First-principles data

| compound | space group | system | functional | result |
|---|---|---|---|---|
| La2NSeF | C2/m | holes | r2SCAN with spin–orbit coupling | thermoelectric power (TEP) at 600 K with doping of 1e+18 per cubic centimetre 741 μV K⁻¹; thermoelectric power (TEP) at 600 K with doping of 1e+19 per cubic centimetre 543 μV K⁻¹; thermoelectric power (TEP) at 600 K with doping of 1e+20 per cubic centimetre 344 μV K⁻¹; thermoelectric power (TEP) at 600 K with doping of 1e+21 per cubic centimetre 146 μV K⁻¹ |
| BiMgO3 | R3 | - | r2SCAN meta-GGA | highest polar longitudinal optical phonon frequency 612 cm-1 |